Computed values

When V$_4$SiC$_2$S [P-6m2] is calculated with r2SCAN, the interband ε$_2$ at 3 eV is 12 and the interband ε$_2$ at 5 eV is 13.

When La5Al [Cmmm] is calculated with r2SCAN, the interband ε$_2$ at 0.5 eV is 115, the interband ε$_2$ at 0.75 eV is 70, the interband ε$_2$ at 1 eV is 57, the interband ε$_2$ at 1.25 eV is 54, the interband ε$_2$ at 1.5 eV is 38 and the interband ε$_2$ at 2 eV is 22.